DFT results

crystal; symmetry; system; method; result
cesium barium mercury antimonide (CsBaHgSb); F4̄3m, cubic; -; r²SCAN; "density 6.105 g/cm³; mean distance to the nearest neighbour 3.741 Å; lattice constant a 8.639 Å; mean distance from the Cs site to its 8 nearest neighbours 3.741 Å"
MoSi2-type Au₂Al; -; -; DFT-LDA; "density of states within about 0.2 eV of the Fermi level 0.233 states/eV per atom; mean Fermi velocity 11.63 10⁵ m/s"
GaB₂N₂P; I4̄m2, tetragonal; +1.2% biaxial strain in the (001) plane; HSE06@PBE; calculated band gap 1.83 eV
Cd3Hg3Se2Te2S2; Cm; -; HSE12; calculated band gap 0.93 eV
Co₂SbAsSe₂; P2₁, monoclinic; -; GGA-PBEsol; lowest optical phonon at the zone centre (negative if imaginary) 109.4 cm⁻¹
ZnAl₂Se₃Te; P1, triclinic; -; r²SCAN; mean electron mass 0.22 electron masses
Ba₂Zn₂SiPb; P6̄m2, hexagonal; +0.75% shear strain between [1-100] and [11-20]; N12; "density of states within about 0.2 eV of the Fermi level 0.417 states/eV per atom; energy relative to the unstrained cell 0.128 meV/atom; shear stress 0.182 GPa"
ScInN2; P-4m2; +1.5% uniaxial strain along [001]; SevenNet-l3i5 (machine-learned potential); "energy relative to the unstrained cell 0.793 meV/atom; uniaxial stress, positive in tension 1.133 GPa"